Co5Al in P-62m, -2% biaxial strain in the (0001) plane | DFT-r2SCAN | net magnetization: 1.37 μ_B/atom
Au3Cu7 in C2/m | HISS | DOS within ~0.2 eV of EF: 0.208 states/eV per atom
In3GaTeS3 in Pm, No. 6, (001) in-plane biaxial strain of +1%, no out-of-plane cell relaxation | DFT-r2SCAN | calculated electronic band gap: 1.48 eV
PAt3 in R-3, No. 148 | vdW-DF2 (remark: doubtful: it relaxed to a cell whose proportions differ from the given one's by over 8%) | bulk modulus: 8 GPa